At the MACE-MPA-0 (machine-learned potential) level, monoclinic Bi$_3$Cs$_3$S$_3$Te$_2$Se (space group Cm, monoclinic) shows a speed of sound (shear waves, polycrystal) of 1.599 km s⁻¹ and a Debye temperature Θ$_D$ from the average sound velocity of 161.3 K.
According to GGA-PBEsol, the tetragonal HfAsP (100) surface (space group P4/nmm, tetragonal) (10.7 Å slab) has a surface energy γ of 1.59 J/m2.
At the GLLB-SC level, trigonal Zn$_5$MgSe$_4$Te$_2$ (space group P31m, trigonal) shows a conduction-band effective mass of 0.14 m_0.
At the BEEF-vdW level, Ag$_\text{Co}$ in hexagonal Co$_3$Si (space group P6$_3$/mmc, hexagonal) (substituted fraction x = 1/18) shows a ΔE$_{sub}$ of 2.19 eV.
At the MEAM (force field) level, orthorhombic PdCo (space group Pmma, orthorhombic) shows a volume per atom of 12.9 Å³/atom.
At the AM05 level, a neutral Pd vacancy in ZrPdIn5 (space group P4/mmm) (28-atom cell, from the pure elements) (remark: doubtful: it includes the strain energy of another functional's geometry) shows a defect formation enthalpy ΔH$_f$ of 1.41 eV.
According to GGA-PBEsol, Cl substituting for O (site 2 of 5) in LuScHfO5 (space group Cmc21) (1 in 20) has a total magnetization of the cell of 1 μ_B and a highest spin magnetic moment among all atomic sites of 0.064 μ_B.
At the GW (G0W0 from PBEsol) level, neutral As$_\text{In}$ (next to 4 P) in tetragonal GaIn$_4$P$_4$As (space group I$\bar{4}$m2, tetragonal) (supercell size: 30 atoms) shows a calculated widest DOS gap near the Fermi level E$_F$ of 0.524 eV and a calculated E$_{LUMO}$ − E$_{HOMO}$ of 0.524 eV.
At the GGA-PBEsol level, tetragonal Ga$_4$NAs$_2$Sb (space group I$\bar{4}$2m, tetragonal) shows a C$_{33}$ of 116.5 GPa, a C$_{44}$ of 61.97 GPa, a VRH Poisson's ratio of 0.261, a speed of sound (longitudinal, polycrystalline) of 4.965 km s⁻¹, a speed of sound (shear waves, polycrystal) of 2.825 km s⁻¹ and a Debye temperature Θ$_D$ from the average sound velocity of 342.9 K.
According to PBEsol+DMFT, F substituting for O in MnPbTeO6 (space group P312) (16.7% F) (remark: not the ground state) has a largest local d moment surviving at long times in the paramagnet of 3.910 μ_B and a largest unscreened (instantaneous) d-shell local moment of 3.990 μ_B.
At the GGA-PBEsol level, P$_\text{C}$ in a sheet of CoC$_4$N$_2$H$_4$Cl$_2$ (substituted fraction x = 1/8) (remark: doubtful) shows a CBM depth below vacuum of 4.48 eV.
At the rVV10 level, Hf2TaS3Te3 (space group Cm) shows a volume per atom of 26.5 Å³/atom.
At the SevenNet-0 (machine-learned potential) level, O substituting for S in Sc2SbS (space group R-3m) (1 in 7) shows a ΔE$_{sub}$ of -1.04 eV.
At the HSE level, orthorhombic AlSc$_3$O$_6$ (space group Cmc2$_1$, orthorhombic) shows a formation enthalpy of -3.53 eV per atom.
At the r²SCAN level, neutral V$_\text{Zn}$ in tetragonal ZnRh$_2$Hf (space group P4/mmm, tetragonal) (supercell size: 32 atoms) shows an electronic density of states near the Fermi level (within about 0.4 eV) of 0.200 states/eV per atom.
At the GGA-PBEsol level, CoIrPt2Si2 (space group P-4m2) shows an electronic density of states near the Fermi level (within about 0.4 eV) of 0.752 states/eV per atom and an enthalpy of mixing ΔH$_{mix}$ from the P4/nmm end members CoPtSi and IrPtSi of -6.678 meV atom⁻¹.
According to GGA-PBEsol, Hf substituting for Nb (8-fold site) in Nb6Fe7 (space group R-3m) (16.7% Hf) has an electronic density of states near the Fermi level (within about 0.4 eV) of 1.157 states/eV per atom, a degree of spin polarisation around E$_F$ of -4.31 %, a total magnetization of the cell of 7.569 μ_B and a highest spin magnetic moment among all atomic sites of 1.468 μ_B.
According to GGA-PBEsol, the monoclinic MnNaSi$_2$O$_6$ (001) surface (space group C2/c, monoclinic) (10.4 Å slab) has a surface energy γ of 1.17 J/m2.
At the HSE level, the orthorhombic ZnTi$_2$Ge$_3$ (110) surface (space group Amm2, orthorhombic) (7.7 Å slab) shows a WF of 4.22 eV.
According to HSE, neutral Hf$_\text{Sn}$ in a sheet of PtSnHfSe$_6$ (supercell size: 36 atoms) has a height difference Δz between the highest and lowest atoms of 3.120 Å, an average outward displacement of the defect's nearest neighbors of -0.018 Å and a greatest distance moved by any host atom of 0.104 Å.
At the HSE level, cubic Ca$_4$LiB$_3$N$_6$ (space group Im$\bar{3}$m, cubic) shows a calculated widest DOS gap near the Fermi level E$_F$ of 3.343 eV and a calculated E$_{LUMO}$ − E$_{HOMO}$ of 3.343 eV.
At the r²SCAN level, Ge$_\text{Cu}$ in cuprite Cu$_2$O (6.25% Ge substitution) (remark: doubtful: the moment doesn't fit the electron count, so bands are partly filled on this k-mesh) shows a total magnetization of the cell of 0.852 μ_B and a highest spin magnetic moment among all atomic sites of 0.112 μ_B.
At the SevenNet-l3i5 (machine-learned potential) level, neutral N$_\text{i}$ in tetragonal WZrN (space group P4/nmm, tetragonal) (relative to the pure elements, supercell of 24 atoms) shows a defect formation enthalpy ΔH$_f$ of -2.44 eV.
At the PET-OMat-S (machine-learned potential) level, the tetragonal La$_4$Sr (101) surface (space group I4/mmm, tetragonal) (11.0 Å slab) shows a surface energy γ of 0.58 J/m2.
At the r2SCAN+SOC level, Ga$_\text{In}$ (site 7 of 7) in monoclinic In$_7$P$_2$As$_4$Sb (space group Cm, monoclinic) (substituted fraction x = 1/21) (remark: doubtful: it includes the strain energy of another functional's geometry) shows a ΔE$_{sub}$ of 0.01 eV.
According to r2SCAN+rVV10, cubic InNiRhMg (space group F$\bar{4}$3m, cubic) has a volume per atom of 14.9 Å³/atom.
At the GGA-PBEsol level, the (110) surface of Hf3Zr2N4 (space group C2/m) (6.0 Å film) shows a WF of 3.54 eV.
At the r²SCAN level, O substituting for F (4-fold site) in Na2ScAgF6 (space group R3) (1 in 24) shows a total magnetization of the cell of 1 μ_B and a highest spin magnetic moment among all atomic sites of 0.437 μ_B.
At the rVV10 level, a neutral Sn interstitial in Pb2CdSn3S6 (space group P-1) (36-atom cell, from the pure elements) (remark: doubtful: it includes the strain energy of another functional's geometry) shows a defect formation enthalpy ΔH$_f$ of 3.91 eV.
At the HSE06+D3 level, a two-dimensional crystal of rhombohedral ordered MoSe$_{1.75}$S$_{0.25}$ (space group R3m, rhombohedral) (2-layer-thick film) (remark: doubtful) shows a CBM depth below vacuum of 3.67 eV.
According to TM, CrCo2 (space group Cmcm) has an electronic density of states near the Fermi level (within about 0.2 eV) of 1.123 states/eV per atom.
According to r²SCAN, Zr5Pb3Sb (space group P63/mcm) has a unit cell dimension a of 8.907 Å and a unit cell dimension c of 6.055 Å.